Mo2Al in I4/mmm, No. 139 was studied in PET-OMat-S (machine-learned potential), where its bulk modulus equals 179 GPa.

Within DFT (PBE), TaSi3C4 in P3m1, No. 156 (+3% uniaxial strain along [11-20]) is found to have a volume of 11.6 Å³/atom.

AuCoAs in P-62m, No. 189 (at 5 GPa) was studied in DFT (PBE), where its density of states within about 0.2 eV of the Fermi level equals 0.942 states/eV per atom, its spin polarisation near the Fermi level equals -58.77 % and its largest spin moment on one atom equals 0.951 μB.

ordered ZnS0.75Se0.25 in P3m1, No. 156 (+1% biaxial strain in the (0001) plane) was studied in AM05, where its energy relative to the unstrained cell equals 1.561 meV/atom and its mean in-plane stress, positive in tension equals 1.294 GPa.

Within HSE06@PBE, InGaAlAs3 in Cm is found to have a calculated band gap of 0.88 eV.

Within vdW-DF, Co2Ni2GeSi3 in Pm is found to have a formation energy of -0.28 eV/atom.

CuFeSe2 in R-3m, No. 166 (started as C2/m) was studied in DFT (r2SCAN) (remark: doubtful: it includes the strain energy of another functional's geometry), where its energy relative to the R-3m structure equals 0.10 meV/atom.

In5AlAs6 in Cm, No. 8 was studied in PET-OMat-S (machine-learned potential), where its formation energy equals -0.26 eV/atom.

Within WC, VW2MoSi8 in P2/m, No. 10 (+2% biaxial strain in the (010) plane) is found to have a calculated band gap of 0.00 eV.

LiAg2Tl in I4/mmm, No. 139 (on the lattice of LiPd2Tl) was studied in DFT (PBE), where its density of states within about 0.2 eV of the Fermi level equals 0.268 states/eV per atom and its mean Fermi velocity equals 12.41 10⁵ m/s.

ordered AlSe0.5S0.5 in P-6m2, No. 187 was studied in PBE+D3, where its mean electron effective mass equals 0.51 m_e.

Within DFT (PBE), CuPt-ordered In2PAs in R3m is found to have a lowest optical phonon at the zone centre (negative if imaginary) of 47.68 cm⁻¹.

Within DFT (PBE), Zr2SnHfO8 in I-42m, No. 121 (remark: without LO-TO splitting) is found to have a highest zone-center phonon frequency of 683 cm-1.

HfZr3Si4Se4 in I4mm, No. 107 was studied in DFT (r2SCAN), where its density equals 6.407 g/cm³, its mean distance to the nearest neighbour equals 2.673 Å, its lattice constant a equals 5.042 Å, its lattice constant c equals 17.95 Å and its mean distance from the Se site to its first shell of neighbours equals 3.084 Å.

RuCu3 in P-6m2, No. 187 was studied in MACE-MPA-0 (machine-learned potential), where its bulk modulus equals 159 GPa.

CuAu-ordered GaP0.5As0.5 in P-4m2, No. 115 was studied in RPBE, where its volume equals 23.2 Å³/atom.